Formula & Case & Theory & Remark & est. post-escape outward K.E. of ZnCl$_2$ (recoil energy 5.079 eV) [eV] & est. post-escape outward K.E. of ZnCl$_2$ (recoil energy 5.449 eV) [eV] & est. post-escape outward K.E. of ZnCl$_2$ (recoil energy 7.072 eV) [eV] & est. post-escape outward K.E. of ZnCl$_2$ (recoil energy 9.028 eV) [eV] \\
\hline
a-InGaZnO$_4$ dosed with 6.0 HCl per nm², starting from the bare surface & recoil ejection of ZnCl from the surface, outward normal recoil direction for the entire ZnCl unit, held by 1 Zn-O and 2 Zn-Cl bonds to the surface, Zn 1.76 Å below the uppermost atom, 1.16 nm² slab at 0 K & r²SCAN molecular dynamics & not checked against measurements; a learned potential made the glass & 0.24 & 0.39 & 1.20 & 2.44 \\